With PBEsol + Boltzmann transport with a constant relaxation time, we obtain for YReB4 in Pbam (r2SCAN structure, axes c < a < b) (remark: the same calculation in r2SCAN missed its lab check on Hall coefficients for a constant mean free path; the mean Hall coefficient's sign depends on the scattering that is assumed) an ordinary weak-field Hall coefficient at 295 K (negative if electron-like) (field along a) of -0.715 ×10⁻¹⁰ m³/C, an ordinary weak-field Hall coefficient at 295 K (negative if electron-like) (field along b) of 0.481 ×10⁻¹⁰ m³/C, an ordinary weak-field Hall coefficient at 295 K (negative if electron-like) (field along c) of 0.047 ×10⁻¹⁰ m³/C and an ordinary weak-field Hall coefficient at 295 K (negative if electron-like) (averaged over directions) of -0.062 ×10⁻¹⁰ m³/C.
With PBEsol on r2SCAN geometries, we obtain for interstitial Ag in amorphous Ta<sub>2</sub>N (relaxed from the largest voids, mean over sites) (remark: not checked against measurements; a learned potential made the glass) a solution energy (against bulk Ag) of 0.91 eV.
Calculations on the reaction Ir(MeCp)(chd)* → Ir(MeCp)* + chd* on Ir(111) (chd: 1,3-cyclohexadiene) with RPBE//rev-vdW-DF2 (remark: this method puts whole depositions too far uphill) yield a reaction energy (each species adsorbed separately) of -2.40 eV.
Calculations on the reaction O-[C3H9Si]* + MoOCl4 → O-MoOCl3* + [C3H9Si]Cl at a full inhibitor layer of (dimethylamino)trimethylsilane (bound by SiMe3(NMe2) + H* → SiC3H9* + C2H7N; 2.8 per nm²), less one molecule per cell, on amorphous SiO<sub>2</sub> surface bearing 4.1 OH groups per nm² (1.45 nm² cell, gas at 10 Pa) with transition-state theory on HSE06-D3(BJ)//r2SCAN+rVV10 (remark: not checked against measurements; from a constrained structure, not a true saddle; one patch of a glass that a learned potential made; the slab has a lower form; with estimated vibrations) yield a log10 of the net rate per site in s⁻¹, ignoring competing reactions (250 °C) of -14.2, a log10 of the net rate per site in s⁻¹, ignoring competing reactions (400 °C) of -11.1 and a log10 of the net rate per site in s⁻¹, ignoring competing reactions (550 °C) of -9.2.